Computed values

Within GFN1-xTB (tight binding), AsGa₄NP₂ (Pm) is found to have an energy of mixing from Ga4P3As and Ga4N3As in the Pmm2 structure of 11.35 meV/atom.